DFT results

Within r2SCAN, an O atom (bonded to 2 In and 1 Ga; 2.98 Å from the defect) at interstitial H (charge -1; as a hydroxyl; nearest metals Ga at 2.5 Å, In at 2.6 Å, Ga at 2.6 Å, In at 2.8 Å and Ga at 2.9 Å) in amorphous indium gallium oxide with an atomic In:Ga ratio of 1:2 (remark: such values missed their lab check; a learned potential made the glass; metals trap two of the electrons, and in HSE06 such forms are almost never as stable as charge +1; includes a lasting rearrangement of the glass) is found to have a quadrupole coupling C_Q of ¹⁷O of 4.88 MHz and a field-gradient asymmetry η of 0.45. The etch step (*NH)2(*O)Si(OH) + HF(g) + H2O(g) → (*NH)(*O)SiF(OH) + *NH2 + H2O(g) (HF breaking the Si-N back bond, with H2O as the proton's relay) on amorphous Si2N2O with 1.7 NH2, 3.4 OH and 3.4 NH per nm² (at the Si that starts bonded to O at 1.62, O at 1.66, N at 1.70 and N at 1.73 Å, whose 1.73 Å bond breaks, 1.18 nm² cell) was studied in r2SCAN+rVV10 (remark: its edge-sharing tetrahedra may be unusually reactive; one patch of a glass that a learned potential made; one site of one small amorphous model; the surface is metastable, as it has a lower form), where its highest occupied level of the slab (after the step, with any gaseous product gone, relative to vacuum) equals -5.62 eV, its lowest unoccupied level of the slab (after the step, with any gaseous product gone, relative to vacuum) equals -1.17 eV and its change in the cell's outward dipole (after the step, with any gaseous product gone, from the surface before the step) equals -0.02 e Å. Within LAK on r2SCAN geometries, a Zn atom (bonded to 4 O; 3.59 Å from the defect) at interstitial H (charge -1; as a hydroxyl; nearest metals In at 2.3 Å, Zn at 2.5 Å, In at 2.6 Å, Zn at 2.8 Å and In at 2.9 Å) in amorphous In-Ga-Zn-O (In:Ga:Zn = 4:2:3) (remark: such values missed their lab check; a learned potential made the glass; metals trap two of the electrons, and in HSE06 such forms are almost never as stable as charge +1; includes a lasting rearrangement of the glass) is found to have a quadrupole coupling C_Q of ⁶⁷Zn of 17.8 MHz. Within harmonic transition-state theory on RPBE//rev-vdW-DF2, the reaction Ru(chd)(CO)* → Ru(CO)* + chd* on Ru(10-11) (chd: 1,3-cyclohexadiene) (remark: close to its periodic image, so may depend on the cell's size; the barrier may be too low, as DFT didn't follow the whole path; DFT didn't follow the whole path) is found to have a log10 of the forward rate constant in s⁻¹ (200 °C) of 0.5, a log10 of the forward rate constant in s⁻¹ (300 °C) of 2.7, a log10 of the forward rate constant in s⁻¹ (400 °C) of 4.3 and a log10 of the backward rate constant in s⁻¹ (300 °C, per site at unit coverages) of 3.6. Within r2SCAN-D4//ωB97X-D3(BJ), the gas-phase dissociative ionization e⁻ + ZnH(vinyl) → Zn(vinyl) + H⁺ + 2 e⁻ (remark: not checked against measurements) is found to have a thermochemical threshold energy at 0 K of 16.93 eV. Within r2SCAN, an O atom (bonded to 1 In, 1 Ga and 1 Zn; 3.21 Å from the defect) at interstitial H (charge +1; as a hydroxyl; nearest metals Zn at 2.4 Å, Ga at 2.5 Å, In at 2.7 Å, Zn at 2.8 Å and Ga at 3.1 Å) in amorphous In-Ga-Zn-O (In:Ga:Zn = 2:1:1) (remark: not checked against measurements; a learned potential made the glass; without the cell's charged background, about 0.2 eV higher per unit of positive charge; with the core hole its sign may differ) is found to have an initial-state O 1s binding-energy shift (relative to its element's mean in the defect-free film) of -0.08 eV and an initial-state O 1s binding-energy shift (relative to the same atom without the defect) of 0.09 eV. Within PBE0-D3(BJ)/SMD//B3LYP-D4, aqueous-phase B–O bond scission by H2O, assisted by H<sub>2</sub>SO<sub>4</sub>, in the B(OH)<sub>2</sub>–OSi(OH)<sub>3</sub> cluster model of borosilicate glass (with 3 extra water molecules treated explicitly, 1 mol L⁻¹ preassembled etchant, via an associative pathway) (remark: this method missed its lab check; the change with temperature is unreliable) is found to have a log10 of the Eyring rate per bond in s⁻¹ (80 °C, 1 mol/L of preassociated etchant) of 3.4 and a log10 of the Eyring rate per bond in s⁻¹ (160 °C, 1 mol/L of preassociated etchant) of 3.2. Within HSE06 on r2SCAN geometries, ZnO (P63mc) with Ga on 2.08% of the Zn sites (8.8×10²⁰ cm⁻³) (periodic array of neutral dopants, at the undoped r2SCAN lattice, no spin-orbit coupling) (remark: this method missed its lab check) is found to have a Fermi level above the valence band edge of 3.419 eV, a rise of the absorption edge of 1.029 eV, an optical effective mass of the electrons of 0.411 m_e and a unscreened plasma energy of 1.72 eV. Within r2SCAN+rVV10, the band of the bend of NH bonded to two Si (2 modes per cell) at the reacting site before the step N-H* + Si(nPr)Cl3 → N-Si(nPr)Cl2* + HCl on (0001) surface of β-Si<sub>3</sub>N<sub>4</sub> bearing 6.0 NH<sub>2</sub> and 6.0 NH per square nanometer (1.5 nm² surface cell) (remark: not checked against measurements) is found to have an infrared intensity (per cell, field normal to the surface) of 20 km/mol. The reaction PH3(g) + H* → PH2* + H2(g) (exchange with a surface group; the molecule's H atom bonds to the surface group's H atom, and the rest of the molecule stays on the surface) at a surface P atom on H-covered In0.5Ga0.5P(001)-2×2 (one H on each dimer, 1.28 nm² cell) was studied in ωB97M-V//r2SCAN+rVV10 (remark: not checked against measurements; one random arrangement of the alloy), where its adsorption energy before reaction (negative if bound) equals -0.42 eV, its reaction energy (from the separated reactants to the separated products) equals 0.69 eV, its reaction energy (from the separated reactants to the adsorbed products, before desorption) equals 0.65 eV and its desorption energy of the gaseous product equals 0.05 eV. Within binary-encounter-Bethe (BEB) theory on Hartree-Fock orbitals with an ωB97M-V threshold, gaseous TiCl4 (name: titanium tetrachloride) (remark: not checked against measurements; Hartree-Fock's electronic state may differ from DFT's) is found to have a total electron-impact ionization cross section at 12 eV of 0.0489 Å², a total electron-impact ionization cross section at 15 eV of 1.23 Å², a total electron-impact ionization cross section at 20 eV of 5.05 Å², a total electron-impact ionization cross section at 30 eV of 9.93 Å², a total electron-impact ionization cross section at 50 eV of 13.9 Å² and a total electron-impact ionization cross section at 70 eV of 14.7 Å². An S atom (in SH; bonded to H, and to 2 Ta of the surface) of reacted H2S (split into SH (on Ta) and H (on Ta)) on bare cubic TaN(100), distorted (coverage 0.65 per nm²) was studied in r2SCAN ΔSCF on r2SCAN+rVV10 geometries (remark: not checked against measurements; the thin slab distorts; the surface is metastable, as it has a lower form; the slab is probably too thin, so it may be 0.4 eV off; other products may be lower), where its core-level S 2p3/2 binding-energy shift (relative to S bonded to 2 H in gaseous H2S, after adding the adsorbate-free surface's work function) equals -4.32 eV, its initial-state part of the S 2p3/2 shift (relative to S bonded to 2 H in gaseous H2S, after adding the adsorbate-free surface's work function) equals -0.75 eV and its final-state (screening) part of the S 2p3/2 shift (relative to S bonded to 2 H in gaseous H2S, after adding the adsorbate-free surface's work function) equals -3.57 eV. missing O atom with N added, near the boundary of amorphous Al<sub>2</sub>O<sub>3</sub> on amorphous In<sub>3</sub>GaZn<sub>2</sub>O<sub>8</sub> (a-In<sub>3</sub>GaZn<sub>2</sub>O<sub>8</sub> side of interface 1, d = 2.6 Å) was studied in HSE06 (remark: one site in one model; the defect moves or rebonds away from this site; a lower structure may be missing; includes a wider rearrangement of the stack; not checked against measurements), where its passivation reaction energy (negative if exothermic) exchanging atoms with N2 molecules (Fermi level at mid-gap of amorphous In3GaZn2O8) equals 2.38 eV and its passivation reaction energy (negative if exothermic) from NH3, releasing 3/2 H2 (Fermi level at mid-gap of amorphous In3GaZn2O8) equals 3.49 eV. Within r2SCAN + T-matrix and Boltzmann transport, Br replacing Ge (Br<sub>Ge</sub>) in zinc-blende Ge<sub>0.5</sub>Si<sub>0.5</sub> (ordered structure, +1 charge state, defect concentration 1×10²⁰ cm⁻³, electron-phonon scattering neglected) (remark: this method missed its lab check on dopants that give free carriers; rough, as its electronic state depends on the k-points; the real, disordered material conducts heat much less well; rough, as an atom is too loosely held to be harmonic) is found to have a lattice thermal conductivity at 300 K (free paths limited by boundaries to 20 nm) of 7.09 W/(m K), a lattice thermal conductivity at 300 K (free paths limited by boundaries to 100 nm) of 12.7 W/(m K) and a lattice thermal conductivity at 300 K (free paths limited by boundaries to 1000 nm) of 19.3 W/(m K). An In atom (bonded to 6 O; to 5 O without the defect; 3.29 Å from the defect) at interstitial H (charge -1; as a hydroxyl; nearest metals In at 2.6 Å, In at 2.7 Å, In at 2.7 Å, In at 2.8 Å and In at 2.9 Å) in amorphous In<sub>2</sub>O<sub>3</sub> was studied in HSE06 on r2SCAN geometries (remark: such values missed their lab check, which had only other elements; a learned potential made the glass; it may ionize in a larger cell; metals trap two of the electrons, and in HSE06 such forms are almost never as stable as charge +1), where its quadrupole coupling C_Q of ¹¹⁵In equals -80 MHz. CH<sub>3</sub>CH* → CH<sub>3</sub>C* + H* on the Al-terminated RuAl(100) surface was studied in harmonic transition-state theory on optB88-vdW//rev-vdW-DF2 (remark: the same calculation in rev-vdW-DF2 missed its lab check on barriers), where its log10 of the forward rate constant in s⁻¹ (200 °C) equals -2.1, its log10 of the forward rate constant in s⁻¹ (300 °C) equals 0.5, its log10 of the forward rate constant in s⁻¹ (400 °C) equals 2.4 and its log10 of the backward rate constant in s⁻¹ (300 °C, per site at unit coverages) equals 6.1.